- ScMo5 (Cmmm): r2SCAN density of states at the Fermi level 0.52 per eV per atom